Computed values

FeTiO3F (space group P2_1, monoclinic); r2SCAN+U; lead of the best altermagnetic order over the best other -0.3 meV per magnetic atom
Tl6Ba6Hf4IrTa7O36 (space group R-3m, rhombohedral); r2SCAN; bulk modulus 165 GPa
Fe3ReO8 (space group C2), (111) surface; r2SCAN (remark: may be polar); surface energy 0.46 J/m²
NaLiAlGe (space group P-3m1, trigonal); r2SCAN; magnetic moment 0.00 μB per atom
MnPdBe (space group P4/mmm); r2SCAN; formation energy -0.38 eV per atom
CaAuAs (space group P6_3/mmc, hexagonal); r2SCAN+rVV10; density 7.86 g/cm³; energy above competing phases -115 meV/atom; cohesive energy 4.01 eV/atom; states at Fermi level 0.03 per eV per atom
Tm3ScS6 (space group F222, orthorhombic); r2SCAN; volume 23.9 Å³ per atom
NbVO5 (space group Cm, monoclinic); DD-r2SCANH with spin-orbit coupling; computed band gap 3.79 eV
Mo3B2N6 (space group Cmcm), no spin; r2SCAN; computed band gap 0.40 eV
orthorhombic SnWO4; HSE06; computed least direct gap 2.41 eV; density 7.31 g/cm³; energy above competing phases 11 meV/atom; vs measured: SnWO4 (β (cubic), P213): band gap 2.7 eV (direct, approximate)
CdFe2OTe3 (space group Pmc2_1, orthorhombic); HSE06; computed band gap 0.81 eV
Y2ZnAs2Se (space group I4/mmm); r2SCAN+rVV10; density 5.66 g/cm³; energy above competing phases 152 meV/atom; cohesive energy 4.54 eV/atom; states at Fermi level 0.02 per eV per atom
LaFe4Al8(1-10) slab (space group P1, triclinic); r2SCAN; surface energy 1.47 J/m²
Mg2Ga2O3 (space group P6_3/mmc, hexagonal); r2SCAN; computed band gap 0.00 eV
YScB2O6 (space group P-1); r2SCAN; formation energy -3.31 eV per atom
NaLiCuOF2 (space group P1, triclinic); r2SCAN; formation energy -2.24 eV per atom